[r²SCAN+U+rVV10] calcium copper oxide CaCu2O3 [Pmmn, No. 59], (001) face: surface energy = 1.07 J/m2
[DFT (r2SCAN)] beryllium aluminum chromium oxide BeAlCrO4 [P4_122, No. 91], (111) face: surface energy = 2.06 J/m2
[DFT (r2SCAN)] sodium lead gadolinium telluride NaPb14GdTe24 [P1, No. 1], (-121) face (remark: perhaps lowered by a distortion): surface energy = 0.22 J/m2
[DFT (r2SCAN)] (0001)-oriented Sr2PI surface [R-3m, No. 166]: surface energy = 0.35 J/m2
[DFT (r2SCAN)] Pt4CuBe2 intermetallic [I4/mmm, No. 139], (105) face: surface energy = 1.92 J/m2
[DFT (r2SCAN)] (010)-oriented Zn2BPN4 surface [Pc, No. 7]: surface energy = 0.92 J/m2
[DFT (r2SCAN)] Fe2Pd5 intermetallic [C2/c, No. 15], (31-2) face: surface energy = 1.66 J/m2
[DFT (r2SCAN)] ruthenium germanide Ru4Ge3 [I-43d, No. 220], (411) face (remark: perhaps lowered by a distortion): surface energy = 1.00 J/m2
[DFT (r2SCAN)] nickel nitride Ni8N [Pmma, No. 51], (001) face: surface energy = 0.60 J/m2
[DFT (r2SCAN)] (112)-oriented Li2HgGaAlS5 surface [C2, No. 5]: surface energy = 0.54 J/m2
[r²SCAN+rVV10] Ti5Ru8Sn3 [Pm-3m], (100) surface: surface energy = 2.96 J/m2
[DFT (r2SCAN)] cobalt aluminum germanide CoAlGe [Pnma, No. 62], (102) face, NSP calculation: surface energy = 1.47 J/m2
[DFT (r2SCAN)] ThSiC2 [I-42d], (301) surface: surface energy = 1.42 J/m2
[DFT (r2SCAN)] calcium aluminum sulfide CaAl2S4 [Fddd, No. 70], (110) face: surface energy = 0.47 J/m2
[DFT (r2SCAN)] magnesium cadmium zinc oxide MgCdZn3O5 [Pna2_1, No. 33], (150) face: surface energy = 1.12 J/m2
[DFT (r2SCAN)] MnCo3Al4 [R-3m], (01-18) surface: surface energy = 1.94 J/m2
[r²SCAN+rVV10] Sr3Lu2Si3O12 [Ia-3d], (110) surface: surface energy = 2.23 J/m2
[r²SCAN+rVV10] (01-15)-oriented Lu2Mg2Si2Te surface [R-3m, No. 166]: surface energy = 0.82 J/m2
[DFT (r2SCAN)] Sc2TaPd9 [P4/mmm], (001) surface: surface energy = 1.81 J/m2
[DFT (r2SCAN)] ZrZnIn intermetallic [P6_3/mmc, No. 194], (10-12) face: surface energy = 1.36 J/m2
[DFT (r2SCAN)] Sr2YNbO6 [P21/c], (001) surface: surface energy = 1.15 J/m2
[DFT (r2SCAN)] WPt3 intermetallic [Pmmn, No. 59], (100) face: surface energy = 2.06 J/m2
[DFT (r2SCAN)] strontium iron copper arsenide Sr2Fe3CuAs4 [P4_2/mcm, No. 132], (001) face: surface energy = 0.68 J/m2
[r²SCAN+rVV10] thallium oxide Tl2O [P6_3/mmc, No. 194], (11-28) face: surface energy = 0.36 J/m2
[DFT (r2SCAN)] molybdenum nitride Mo2N3 [P6_3/mcm, No. 193], (11-23) face: surface energy = 1.80 J/m2
[DFT (r2SCAN)] Mg2Ni3Pt intermetallic [R-3m, No. 166], (10-14) face: surface energy = 1.78 J/m2
[DFT (r2SCAN)] chromium titanium nitride CrTiN2 [I4_1/amd, No. 141], (105) face: surface energy = 2.01 J/m2
[DFT (r2SCAN)] potassium tungsten oxide K2WO4 [C2/m, No. 12], (20-1) face: surface energy = 0.25 J/m2
[r²SCAN+rVV10] (001)-oriented Sr4AcAsSe4 surface [I4/m, No. 87]: surface energy = 0.56 J/m2
[r²SCAN+rVV10] mercury telluride HgTe [F-43m, No. 216], (211) face: surface energy = 0.30 J/m2
[DFT (r2SCAN)] CuAu3 intermetallic [I-43m, No. 217], (110) face: surface energy = 1.06 J/m2
[DFT (r2SCAN)] (33-2)-oriented LiCu3ZnSi2S7 surface [Cc, No. 9] (remark: perhaps lowered by a distortion): surface energy = 0.52 J/m2